DFT results

| compound | symmetry | method | energy of mixing from GaN and InN in the F-43m structure [meV/atom] |
|---|---|---|---|
| In3GaN4 | P-43m | PBE | 30.89 |